With DFT-PBE, we obtain for ordered NaTa0.5Nb0.5O3(11-20) (#148) (film thickness 5.5 Å) an average nearest-neighbor distance of 1.946 angstrom, a height difference between the highest and lowest nuclei in the film of 4.763 angstrom and a smallest interatomic separation of 1.784 angstrom.

With DFT-PBEsol, we obtain for a B atom occupying a C lattice site (B(C)) in ZrNbCN (#160) (14.3% B doping) a near-Fermi-level density of states (DOS, window half-width ≈ 0.4 eV) of 0.320 states/eV per atom.

Calculations on a (0001) film of Zr (about 8 Å thick, with Fe for the outermost Zr) with revPBE yield a near-Fermi-level density of states (DOS, window half-width ≈ 0.2 eV) of 1.453 states/eV per atom, a spin polarization ratio near the Fermi energy of -75.99 % and a maximum local spin moment of 2.552 μ_B.

With MACE-MPA-0 (machine-learned potential), we obtain for a neutral Si vacancy (V(Si)) (site 1 of 2) in ordered Hf0.5Zr0.5SiO4 (#119) (relative to the pure elements, supercell of 36 atoms) an E_f of 14.39 eV.

Calculations on a (111)-oriented film of elemental silver (approximately 9 Å thick, with Fe on the outermost Ag sites) with WC yield a work function Φ of 4.41 eV.

Calculations on the (110) surface of HfTiO4 (I41md) (9.4 Å film) with DFT-PBEsol yield a calculated Eg^dir of 2.962 eV.

With r2SCAN+rVV10, we obtain for the neutral Cd self-interstitial (Cd(i)) in Cd3S2Se (#156) (relative to the pure elements, supercell of 36 atoms) (remark: doubtful: it includes the strain energy of another functional's geometry) an E_f of 1.82 eV.

With PBE+D3(BJ), we obtain for ordered In0.25Ga0.75Se (#6) a ΔEf of -0.52 eV/atom.

Calculations on a neutral Ge vacancy (V(Ge)) (site 1 of 2) in a sheet of GeAsSe (supercell of 24 atoms) with PBE+D3(BJ) yield an E_vac − E_CBM of 4.29 eV.

With DFT-PBE, we obtain for a (0001) film of Al (about 12 Å thick, with In for the outermost Al) an average nearest-neighbor distance of 2.840 angstrom, a vertical height h between the lowest and highest atoms of 10.52 angstrom and a distance from a substituent to the closest unsubstituted atom of the slab of 3.293 angstrom.

With RPBE, we obtain for Pb6S5Se (#12) (remark: doubtful: it includes the strain energy of another functional's geometry) a ΔEf of -0.50 eV/atom.

With DFT-PBEsol, we obtain for ordered Hf0.4Zr0.2Ti0.4N (#44) a near-Fermi-level density of states (DOS, window half-width ≈ 0.4 eV) of 0.394 states/eV per atom.

With PET-OMat-S (machine-learned potential), we obtain for W3Pd3Si2Ge (#174) an average volume per atom of 14.9 Å3/atom.

With DFT-PBE, we obtain for the (010) surface of SnGeSiN4 (P21/m) (4.7 Å film) an E_vac − E_CBM of 5.48 eV.

Calculations on a (001) film of NiSi (about 8 Å thick, with Ge for the outermost Si) with DFT-PBE (remark: doubtful) yield a near-Fermi-level density of states (DOS, window half-width ≈ 0.2 eV) of 0.399 states/eV per atom.

With DFT-r2SCAN, we obtain for ordered In0.25Ga0.25Al0.5P (#6) a ΔEf of -0.58 eV/atom.

With HSE06@PBE, we obtain for the (11-20) surface of CdZn2Se3 (P3m1) (6.1 Å film) a valence band maximum below the vacuum level of 6.25 eV.

Calculations on ordered MgSn0.25Ge0.25Si0.5N2 (#1) with r2SCAN+D3(BJ)-ATM yield an average high-frequency dielectric constant of 4.553 and a direction-averaged n(0) of 2.134.

Calculations on titanium arsenide(11-20) (#194) (film thickness 5.5 Å) with PW91 (remark: doubtful: it includes the strain energy of another functional's geometry) yield a surface energy per unit area of 1.41 J/m^2.

With PW91, we obtain for ordered Mg0.25Zn0.75S0.5Se0.5(11-20) (#156) (film thickness 10.0 Å) (remark: doubtful: it includes the strain energy of another functional's geometry) a surface energy per unit area of 0.37 J/m^2.

Calculations on the (11-20) surface of In2GaSbAs2 (P3m1) (4.4 Å film) with PBE+D3(BJ) (remark: doubtful: it includes the strain energy of another functional's geometry) yield a surface energy per unit area of 0.53 J/m^2.

Calculations on a Pb atom occupying an In lattice site (Pb(In)) in ordered In0.5Ga0.5Se (#187) (on 1 of 8 sublattice sites) with PET-OMat-S+D3(BJ) (machine-learned potential) yield a substitutional energy of 1.12 eV.

With vdW-DF2, we obtain for a neutral Si vacancy (V(Si)) (site 3 of 3) in a sheet of Si3H (supercell of 32 atoms) (remark: doubtful) a work function Φ of 4.96 eV.

In experiments on bulk InGaO3 (β-Ga2O3 type, C2/m), the band gap is 3.3 eV (approximate). Calculations on hexagonal InGaO3(10-10) (film thickness 5.8 Å) with DFT-PBE yield a calculated energy band gap of 1.40 eV.

Experimentally, NiTe (P63/mmc) has a formation enthalpy of -8.52 kcal/mol (NiAs type, 298 K). Calculations on hexagonal nickel(II) telluride with DFT-PBEsol (remark: doubtful) yield a ΔEf of -0.24 eV/atom.

With DFT-PBEsol, we obtain for TiNbCN(110) (#123) (film thickness 6.6 Å) a work function Φ of 3.45 eV.

Calculations on a neutral Re vacancy (V(Re)) in MoReS2Te2 (#44) (relative to the pure elements, supercell of 24 atoms) with DFT-PBEsol yield an E_f of 2.39 eV.

Calculations on ordered Ta1.5Nb1.5CN2 (#5) with DFT-PBE yield a calculated energy band gap of 0.00 eV.

With PET-OMat-S (machine-learned potential), we obtain for ordered Ga0.5Al0.5P (#160) a ΔEf of -0.52 eV/atom.

Experimentally, MgO (Fm-3m) has a surface energy of 1.2 J/m² (experimental). With rigid-ion Morse (force field), we obtain for magnesia(110) (film thickness 6.0 Å) a surface energy per unit area of 2.00 J/m^2.

Calculations on γ-cuprous iodide(110) (film thickness 19.0 Å) with DFT-r2SCAN yield an average nearest-neighbor distance of 2.576 angstrom, a height difference between the highest and lowest nuclei in the film of 17.34 angstrom and a smallest interatomic separation of 2.526 angstrom.

With DFT-PBE, we obtain for B19 MoIr(110) (#51) (film thickness 5.9 Å) a work function Φ of 4.51 eV.